{"formula": "MoWS4", "sg": "P-6m2", "case": "neutral S vacancy (next to 3 W), under -1% of biaxial strain in the (0001) plane, 24-atom cell, from the pure elements", "xc": "rev-vdW-DF2", "defect formation energy [eV]": 3.14}